Task: estimate the SevenNet-l3i5 (machine-learned potential) result for Pd<sub>2</sub>PtGe<sub>2</sub>(010) surface in Cmc2<sub>1</sub>, orthorhombic (film 6.8 angstroms in thickness).
Answer: γ<sub>surf</sub> 0.73 J/m2

Task: estimate the hybrid DFT (HSE06) result for LaPdGe<sub>2</sub>Si(100) surface in I4mm, tetragonal (film 6.7 angstroms in thickness) (remark: doubtful: it includes the strain energy of another functional's geometry).
Answer: γ<sub>surf</sub> 0.94 J/m2

Task: estimate the DFT (PBEsol) result for the (010) surface of Co6Ni3Cu in Amm2 (12.3 Å film).
Answer: γ<sub>surf</sub> 2.94 J/m2

Task: estimate the DFT (r2SCAN) result for Pb<sub>3</sub>ZnSTe<sub>3</sub>(110) surface in Amm2, orthorhombic (film 10.3 angstroms in thickness).
Answer: γ<sub>surf</sub> 0.35 J/m2

Q: What does DFT (PBEsol) give for Rh<sub>2</sub>CuAl(110) surface in Fm-3m, cubic (film 6.3 angstroms in thickness)?
A: The γ<sub>surf</sub> is 2.19 J/m2.

Q: What does EAM (force field) give for W<sub>3</sub>Ag(010) surface in Immm, orthorhombic (film 6.6 angstroms in thickness)?
A: The γ<sub>surf</sub> is 1.84 J/m2.

Task: estimate the vdW-DF-C09 result for ZrVGe(001) surface in I4/mmm, tetragonal (film 14.4 angstroms in thickness) (remark: doubtful: it includes the strain energy of another functional's geometry).
Answer: γ<sub>surf</sub> 2.12 J/m2

Task: estimate the DFT (r2SCAN) result for the (010) surface of Hf5Zn in Cmmm (19.4 Å film).
Answer: γ<sub>surf</sub> 2.10 J/m2

Q: What does hybrid DFT (HSE06) give for Hf<sub>2</sub>Ta<sub>2</sub>C<sub>3</sub>(11-20) surface in R3m, rhombohedral (film 8.0 angstroms in thickness) (remark: doubtful: it includes the strain energy of another functional's geometry)?
A: The γ<sub>surf</sub> is 3.37 J/m2.

Task: estimate the r2SCAN+rVV10 result for CoPSe(001) surface in Pbca, orthorhombic (film 5.5 angstroms in thickness) (remark: doubtful: it includes the strain energy of another functional's geometry).
Answer: γ<sub>surf</sub> 0.87 J/m2

Task: estimate the DFT (LDA) result for BeCN<sub>2</sub>(110) surface in I-42d, tetragonal (film 8.1 angstroms in thickness) (remark: doubtful: it includes the strain energy of another functional's geometry).
Answer: γ<sub>surf</sub> 0.59 J/m2

Q: What does HSEsol+SOC give for PbSn<sub>5</sub>Se<sub>6</sub>(010) surface in C2/m, monoclinic (film 19.0 angstroms in thickness) (remark: doubtful: it includes the strain energy of another functional's geometry)?
A: The γ<sub>surf</sub> is 0.42 J/m2.